Simulation summary

1. (101) surface of α-cristobalite SiO₂ with 4.9 Q³ silanols/nm², loss peak (mostly the O-H stretch of OH bonded to Zr; the lower in wavenumber of 2 such) in the infrared difference spectrum (after less before, reacting groups only, field normal to the surface, 20 cm-1 line width) of the step Zr-O-H* + HfCl4 → Zr-O-HfCl3* + HCl (earlier: ZrCl4 binds at O-H and loses Cl as HCl, then H2O replaces the grafted group's Cl with OH, releasing HCl (three times)), A_cell = 1.6 nm²: r2SCAN+rVV10 (remark: not checked against measurements; the product may have lower forms) IR intensity loss per cell (equivalent single line of the same peak height) 19 km/mol